Simulation summary

isolated neutral Cu–In atom pair, lowest state found, referenced to the free atoms; scalar-relativistic ωB97M-V (remark: not checked against measurements); interatomic potential at 0.7 Å: 650.8 eV; interatomic potential at 0.8 Å: 398.4 eV; interatomic potential at 0.9 Å: 251.6 eV; interatomic potential at 1 Å: 160.4 eV; interatomic potential at 1.1 Å: 101.5 eV; interatomic potential at 1.2 Å: 63.95 eV